Calculated properties

We ran PET-OMat-S (machine-learned potential) on CoGe2Ni2PdSi2 (space group Pm) and found that its E_form is -0.37 eV/atom.